Simulation summary

We ran r2SCAN+rVV10//rev-vdW-DF2 on C2H6 on the Si/Ti-terminated C54 TiSi2(131) surface (a < b < c setting) (remark: the same calculation in rev-vdW-DF2 missed its lab check) and found that its adsorption energy ΔE_ads (exothermic negative) is -0.65 eV and its E_f (vs. CH4(g), H2(g)) is 0.15 eV. We ran r2SCAN+rVV10 on the etch step (*Ge)(*GeH)(*Si)Si(OH) + HF(g) + H2O(g) → (*Ge)(*GeH)(*Si)SiF + H2O(g) + H2O(g) (HF replacing OH, with H2O as the proton's relay) on Si0.5Ge0.5(100) fully covered by OH–Si–Ge–H dimers, with the adsorbates on alternating sides of the row (attack on the 1.66 Å bond of Si, initial distances to O, Si, Ge and Ge of 1.66, 2.36, 2.40 and 2.47 Å respectively, 1.22 nm² slab cell) (remark: its k-points omit Γ, so the gap may be too wide; one random arrangement of the alloy) and found that its slab HOMO energy vs. vacuum before the reaction step is -4.73 eV, its vacuum-referenced lowest unoccupied eigenvalue of the slab prior to the step is -3.24 eV, its vacuum-aligned highest occupied level of the product slab, free of gaseous products is -4.90 eV and its lowest unoccupied eigenvalue of the reacted slab, referenced to the vacuum level, with no gas-phase products present is -3.41 eV. We ran ωB97M-V/SMD//B3LYP-D4 on the second transition state in the aqueous cleavage of the Si-Si bond of SiH(SiH3)(OH)-SiH3 (a cluster model of silicon) by HF2⁻ (3 further explicit waters, etchant at 1 mol/L, associative path; at this point: Si-Si breaks) and found that its WBI(Si–Si_leaving) is 0.27, its partial charge on the central Si from IAO population analysis is 1.18 e and its IAO charge q(Si) of the leaving atom is -0.20 e. When the reaction TeCl(NH2)(g) + e⁻ → Te(NH2)⁺(g) + Cl⁻(g) + e⁻ is calculated with r2SCAN-D4//ωB97X-D3(BJ) (remark: not checked against measurements; a ground state's spin is unsure), the thermodynamic energy threshold E_thr at 0 K is 7.28 eV. When one triplet O2 molecule in non-crystalline SiOCN with 11 atom % H (represented by Si40O40N18C10H14) (at the minimum-energy site of one simulation cell, centre 3.26 Å from the closest atom of the guest-free glass, closest contact O···H = 2.99 Å) is calculated with r2SCAN on r2SCAN+rVV10 geometries (remark: not checked against measurements; the glass is a bond-switching model; the search can miss sites where the gas takes an electron or reacts), the energy of solution from the gas phase (negative if energetically favourable) is -0.12 eV. We ran transition-state theory on ωB97M-V//r2SCAN+rVV10 (no better than guessing on published processes) on the initial uptake of SiH2I2 with no inhibitor on H/Si(100)-(2×1) (1 H per dimer atom) vs a-SiO2 (OH density 4.1 nm⁻²) (gas-phase precursor at a pressure of 10 Pa) (remark: r2SCAN+rVV10 missed its lab check on sticking probabilities; first steps on ideal surfaces, not a film's selectivity; one patch of a glass that a learned potential made; the limits are for a further step that takes 1 s or no time; the slab has a lower form; this approach missed its lab check on selectivity; uptake on H-terminated Si is rough) and found that its lower bound for the base-10 logarithm of the ratio of uptake rates on H-passivated Si versus SiO2 at 250 °C is -8.4, its lower bound for the base-10 logarithm of the ratio of uptake rates on H-passivated Si versus SiO2 at 400 °C is -6.3, its lower bound for the base-10 logarithm of the ratio of uptake rates on H-passivated Si versus SiO2 at 550 °C is -4.9, its log10 uptake rate ratio (H-terminated Si/SiO2, 250 °C, upper bound) is -6.9, its log10 uptake rate ratio (H-terminated Si/SiO2, 400 °C, upper bound) is -5.1 and its log10 uptake rate ratio (H-terminated Si/SiO2, 550 °C, upper bound) is -3.9. When an O atom (bonded to 1 In, 1 Ga and 1 Zn; 3.68 Å from the defect) at interstitial H (charge +1; as a hydroxyl; nearest metals Zn at 2.3 Å, Ga at 2.5 Å, Zn at 2.5 Å, In at 2.6 Å and Zn at 2.9 Å) in amorphous In-Ga-Zn oxide (In:Ga:Zn = 1:1:4) is calculated with LAK on r2SCAN geometries (remark: such values missed their lab check; a learned potential made the glass; includes a lasting rearrangement of the glass), the ¹⁷O quadrupole coupling constant (C_Q) is 4.64 MHz. When the surface of amorphous HfO2, initially clean, with HCl adsorbed at an areal density of 5.0 nm⁻² (A = 1.20 nm² per surface cell) is calculated with r2SCAN+rVV10 (remark: a rebuilt layer, which a real surface needn't reach; one patch of a glass that a learned potential made), the mean Bader charge per added chlorine atom bonded to 2 Hf is -0.69 e and the mean bonded Cl-Hf interatomic distance, added Cl attached to 2 Hf is 2.633 Å. When Cl atom transfer from adsorbed SiCl3 to the Si-terminated Mo5Si3(110) surface, leaving SiCl2* is calculated with rev-vdW-DF2 (remark: this method missed its lab check), the ETS − EIS, with the adsorbed reactant as initial state is 0.31 eV. When the reaction Si-O + HBr → Si-Br + H-O of one molecule with one Si-O bond in porous organosilicate glass (SiCOH) with two methyl groups to three Si (modelled as Si27C18O45H54) (at one 1.62 Å bond picked as typical, with the attacked Si bonded to 3 O and 1 C, and the leaving O to 2 Si at an angle of 141° to the bond) is calculated with PBE0-D3(BJ) on r2SCAN+rVV10 geometries (remark: the same calculation in r2SCAN+rVV10 missed its lab check on reaction energies; the glass is a bond-switching model), the E(product) − E(empty glass) − E(free molecule) is 0.34 eV. When MoO2I2* + Al* -> MoO2I* + AlI* on Mo (110) is calculated with harmonic transition-state theory on RPBE//rev-vdW-DF2 (remark: a bond is so stretched that an adsorbate may be little more than its pieces), the log10 kb (s⁻¹ per site, unit coverages) at 300 °C is 6.9. When the aqueous cleavage of the Ga-O bond of Ga(OH)2(H2O)-OSn(OH)3 (a cluster model of an oxide of In, Ga, Zn or Sn, such as IGZO or ITO) by water (hydrolytic cleavage in neat water with 3 additional explicit waters) is calculated with r2SCAN-D4/SMD//B3LYP-D4 (remark: this method missed its lab check; the metal has fewer neighbors than in many solids, so may react far more easily than its film; the metal may hold too few waters; ωB97M-V's barriers on metals are below measured ones; forms with a further bridge, which can be much lower, were left out), the Δ‡G at 25 °C (greatest increase from the reactants or any preceding local minimum) is 26.0 kJ/mol and the log10 of the pseudo-first-order Eyring rate constant per bond in s⁻¹ at 25 °C in pure water is 8.2. We ran HISS on a C dangling bond (backed by three Si) near the interface of Al2O3 on 4H-SiC(0001) (0.9 Å into the 4H-SiC from interface 2, the C face, (000-1), of 4H-SiC against Al2O3, total charge +1, reaction: among the atoms of C-H + H in a bond of the channel, a step that breaks C-Si, C-H and Al-H and forms C-H and C-Al) (remark: one path at one site in one model; a more direct path may be much lower; the products have a lower arrangement; the same calculation in HSE06 missed its lab check) and found that its backward barrier is 0.69 eV. We ran r2SCAN + T-matrix and Boltzmann transport on a Na-on-Si substitution (NaSi) in 3C-SiC in F-43m (neutral charge state, spin magnetic moment 3 μB) (remark: this method missed its lab check; leaves out scattering by the defect's spin or reorientation; may not be converged in the phonon mesh; the change in the bonds probably reaches beyond the atoms calculated) and found that its defect concentration for a 10% reduction in lattice thermal conductivity at room temperature is 3.1e+18 cm^-3 and its defect concentration for a 50% reduction in lattice thermal conductivity at room temperature is 6.9e+19 cm^-3. We ran r2SCAN-D4//ωB97X-D3(BJ) on the reaction WH2Cl3(g) + e⁻ → WH2Cl2⁺(g) + Cl⁻(g) + e⁻ (remark: not checked against measurements; a structure keeps a stray imaginary mode) and found that its thermodynamic energy threshold E_thr at 0 K is 8.23 eV. We ran PBEsol on HSE06 geometries on an O vacancy with added Cl (charge +1; 0.8 Å into the amorphous InGa3Zn2O8 from the interface; nearest its centre are Cl at 0.0 Å, Zn at 2.4 Å and Al at 2.5 Å) in a stack of amorphous Al2O3 film on amorphous InGa3Zn2O8 (remark: atoms' shifts narrowly missed their lab check; one small model of the interface) and found that its defect-induced O 1s core-level binding energy shift (initial-state approximation, single atom at 3.1 Å from the defect centre, 3rd highest in value of 3 groups there) is 0.13 eV, its defect-induced initial-state O 1s binding-energy shift for one atom 3.1 Å from the defect center (2nd highest value among 3 site types at that distance) is 0.30 eV, its defect-induced O 1s core-level binding energy shift (initial-state approximation, single atom at 3.1 Å from the defect centre, highest-valued of 3 groups there) is 0.55 eV, its defect-induced initial-state O 1s core-level shift for one atom 3.2 Å from the defect center is 0.04 eV, its defect-induced initial-state Al 2p core-level shift for one atom 3.2 Å from the defect center is 0.44 eV and its defect-induced initial-state Ga 2p core-level shift for one atom 3.3 Å from the defect center is 0.33 eV.